Computed values

N3 Na1 Si2 (P6_1) by G0W0@r²SCAN -> calculated smallest direct gap from G0W0 with spin-orbit coupling 5.61 eV, calculated offset of the smallest direct gap above the band gap in G0W0 with SOC 0.00 eV
Bi2 Na2 O12 Ti3 Zr1 (P4) by G0W0@r²SCAN (with r²SCAN's spin-orbit coupling added) -> calculated smallest direct gap from G0W0 with spin-orbit coupling 3.77 eV, calculated offset of the smallest direct gap above the band gap in G0W0 with SOC 0.07 eV
ZnGa2GeP4 (I-42m) by G0W0@r²SCAN (with r²SCAN's spin-orbit coupling added) -> calculated smallest direct gap from G0W0 with spin-orbit coupling 2.24 eV, calculated offset of the smallest direct gap above the band gap in G0W0 with SOC 0.09 eV
CsK2YNb2O8 (P3m1) by G0W0@r²SCAN (with r²SCAN's spin-orbit coupling added) -> calculated smallest direct gap from G0W0 with spin-orbit coupling 6.82 eV, calculated offset of the smallest direct gap above the band gap in G0W0 with SOC 0.07 eV
Ba3TiO4(O2) (R3c) by G0W0@r²SCAN (with r²SCAN's spin-orbit coupling added) -> calculated smallest direct gap from G0W0 with spin-orbit coupling 6.19 eV, calculated offset of the smallest direct gap above the band gap in G0W0 with SOC 0.00 eV
alpha-PbO2-type SnO2 (Pbcn) by G0W0@r²SCAN (with r²SCAN's spin-orbit coupling added) -> calculated smallest direct gap from G0W0 with spin-orbit coupling 3.60 eV, calculated offset of the smallest direct gap above the band gap in G0W0 with SOC 0.00 eV